Simulation summary

Task: estimate the PBE0-D3(BJ)//ωB97X-D3(BJ) result for the gas-phase ion-pair formation e⁻ + triaz → (CH3)2CHNNNC(CH3)2⁺ + H⁻ + e⁻ (parent molecule: the neutral radical of the 1,3-diisopropyltriazenido ligand) (remark: not checked against measurements).
Answer: thermochemical threshold energy at 0 K 8.62 eV

Task: estimate the transition-state theory on r2SCAN+rVV10 result for the reaction O-H* + SiH2I2 → O-SiHI2* + H2 (first ligand exchange) on α-cristobalite SiO2(101) with 4.9 single silanols per nm² (1.63 nm² cell) (remark: this method missed its lab check on barriers).
Answer: log10 of the rate constant of crossing the barrier in s⁻¹ (from the adsorbed state, 300 °C) -0.1 and log10 of the rate constant of crossing the barrier in s⁻¹ (from the adsorbed state, 400 °C) 1.7

Task: estimate the PBE0-D3(BJ)/SMD//B3LYP-D4 with no outer waters and a literature proton hydration energy result for H⁺ release from aqueous [CeCl2(H2O)7]⁺ with elimination of H2O to form dissolved [CeCl2(OH)(H2O)5] (remark: the same calculation in ωB97M-V/SMD missed its lab check; the method's mean absolute error on like measurements is 4.1 log units).
Answer: pKa at 25 °C 9.6

Q: What does r2SCAN+rVV10 give for the reaction F* + H* → HF(g) (recombinative desorption) at the two atoms of one dimer (Ge-F and Ge-H) on Si(001)-(2×1):H surface, apart from the reacting sites (2.36 nm² surface cell)?
A: The zero-point correction to the activation barrier is -0.08 eV and the zero-point correction to the reaction energy (to the separated products) is -0.02 eV.

Q: What does ωB97M-V//r2SCAN+rVV10 give for SiF4 adsorbed on fluorinated monoclinic HfO2(001), with 7.6 bridging F per nm² (coverage 0.95 per nm², reacted: split into SiF3 (on Hf and O) and F (on Hf), 1 Si-F bond opened) (remark: not checked against measurements; one of several forms of this termination; the surface is metastable, as it has a lower form; other products may be lower)?
A: The reactive adsorption energy from the gas (negative if exothermic) is -1.62 eV.

Q: What does CCSD(T)//ωB97X-D3(BJ) give for Al(CF3) → Al + CF3 (gas phase) (remark: not checked against measurements)?
A: The bond dissociation energy at 0 K is 3.09 eV.

Task: estimate the r2SCAN-D4/SMD//B3LYP-D4 with no outer waters result for the aqueous conversion of [Sn(C2H3O2)(OH)3(H2O)2] (distorted octahedral, singlet, ligand bound by 1 carboxyl O) to [Sn(C2H4O2)(OH)4] (trigonal bipyramidal, singlet, ligand bound by 1 carboxyl O, protonated at carboxyl O) (balanced by liquid water; ligand, in any protonation state: acetate) (remark: not checked against measurements).
Answer: standard Gibbs energy change at 25 °C 17.5 kJ/mol

Task: estimate the RPBE//r2SCAN+rVV10 result for the reaction O-H* + Sn(NMe2)4 → O-Sn(NMe2)3* + HNMe2 (first ligand exchange) on bixbyite In2O3(111) with a bridging hydroxyl coverage of 3.4 OH/nm² (1.78 nm² surface cell) (remark: r2SCAN+rVV10 missed its lab check on barriers; a barrierless path may exist).
Answer: activation barrier (from the adsorbed state) 0.13 eV, transition-state energy (relative to the separated reactants) 1.17 eV, reverse barrier (from the adsorbed products) 0.59 eV and overall barrier (largest rise from any state to a later one, desorption included) 1.17 eV

Task: estimate the PBEsol on r2SCAN+rVV10 geometries result for a freestanding ZrO2 membrane with (110) faces and 8 cation layers, derived from the tetragonal P42/nmc polymorph (Miller indices refer to a 3.6 × 3.6 × 5.2 Å cell, 2 O per 26 Å² cell on each surface replaced by 2 F each) (remark: not checked against measurements; it may have no barrier to the lower form; only metastable).
Answer: surface energy (mean of both faces, relative to the crystal and free HF and H2O at 0 K) -1.25 J/m2, energy relative to the bulk monoclinic (P21/c) phase and free HF and H2O at 0 K -178.5 meV per cation, energy change from the bare film (per O replaced by 2 F, taking up HF and giving off H2O, negative if favorable) -2.465 eV and magnitude of the difference between its faces' vacuum levels 0.01 eV

Q: What does ωB97M-V//r2SCAN+rVV10 give for the reaction O-[C4H12NSi]* + HfCl4 → O-HfCl3* + [C4H12NSi]Cl at a full inhibitor layer of bis(dimethylamino)dimethylsilane (bound by SiMe2(NMe2)2 + H* → SiC4H12N* + C2H7N; 3.1 per nm²) on a-Ta2O5 (4.7 OH/nm²) (1.27 nm² supercell) (remark: not checked against measurements; one patch of a glass that a learned potential made; the slab has a lower form)?
A: The transition-state energy (relative to the separated reactants) is 0.89 eV, the activation barrier (from the adsorbed state) is 1.38 eV, the reaction energy (from the separated reactants to the adsorbed products) is -0.29 eV and the reaction energy (from the separated reactants to the separated products) is 0.11 eV.

Q: What does PBE0-D3(BJ)//ωB97X-D3(BJ) give for the gas-phase dissociative ionization e⁻ + SiMe2(NEtMe) → SiMe(NEtMe)⁺ + CH3 + 2 e⁻ (remark: not checked against measurements)?
A: The thermochemical threshold energy at 0 K is 9.43 eV.

Q: What does r2SCAN-D4//ωB97X-D3(BJ) give for gaseous AlMe(OiPr) (name: isopropoxo(methyl)aluminium) (remark: not checked against measurements)?
A: The vertical ionization energy is 7.27 eV, the adiabatic ionization energy is 6.39 eV, the vertical electron affinity is 0.67 eV, the adiabatic electron affinity is 0.98 eV and the anion vertical detachment energy is 1.23 eV.

Q: What does hybrid DFT (HSE06) give for a regular arsenic-arsenic bond near the interface of Al2O3 with the arsenic-terminated (001) face of In0.5Ga0.5As (1.2 Å into the In0.5Ga0.5As from interface 1, the upper As-terminated (001) face of In0.5Ga0.5As against Al2O3, at a site bonded to 1 As + 1 Ga + 1 In, Fermi level at the VBM of In0.5Ga0.5As) (remark: one site in one model; not checked against measurements)?
A: The formation energy from the neutral site as built (charge +2) is 0.37 eV, the formation energy from the neutral site as built (charge +1) is 0.18 eV and the formation energy from the neutral site as built (charge 0) is 0.00 eV.

Task: estimate the B2GP-PLYP-D3(BJ)//ωB97X-D3(BJ) result for the gas-phase dissociative electron attachment e⁻ + BCl2(dmae) → BCl2 + dmae⁻ (dmae: 2-dimethylaminoethoxo) (remark: not checked against measurements).
Answer: thermochemical threshold energy at 0 K 4.59 eV

Task: estimate the harmonic transition-state theory on r2SCAN+rVV10//rev-vdW-DF2 result for the step c-[C(CH3)(SiCl2)CHCHCHCH](ad) → c-[C(CH3)(SiCl)CHCHCHCH](ad) + Cl(ad) on the Si-terminated (011) facet of PtSi (b < a < c) (remark: the same calculation in rev-vdW-DF2 missed its lab check on barriers).
Answer: log10 of the forward rate constant in s⁻¹ (200 °C) 7.8, log10 of the forward rate constant in s⁻¹ (300 °C) 8.8 and log10 of the forward rate constant in s⁻¹ (400 °C) 9.5

Task: estimate the PBE0-D3(BJ)//ωB97X-D3(BJ) result for gaseous InMeF(dmp) (name: (3-dimethylaminopropyl)fluoro(methyl)indium) (remark: not checked against measurements; the ion is at best metastable; a dipole-bound anion wouldn't show in this basis).
Answer: adiabatic electron affinity (the anion is rearranged) -0.10 eV